Simulation summary

Calculations on CaMg2P2 (P-3m1) with a calculation of effective masses (r2SCAN on HSE06's structure, without spin-orbit coupling) yield a hole mass in the lightest direction of 0.25 mₑ, a hole mass in the heaviest direction of 1.18 mₑ, a holes' distance to the next band at their edge of 0.14 eV, an electrons' least distance to the next band, among the states near their edge of 1.30 eV and a holes' least distance to the next band, among the states near their edge of 0.05 eV.

With a calculation of effective masses (r2SCAN on HSE06+D3's structure, without spin-orbit coupling), we obtain for rhombohedral ZrICl (R3m) a hole mass in the lightest direction of 0.51 mₑ, a hole mass in the heaviest direction of 17.25 mₑ, a density-of-states mass of the holes of 3.40 mₑ, a holes' distance to the next band at their edge of 3.00 eV and a holes' least distance to the next band, among the states near their edge of 3.00 eV.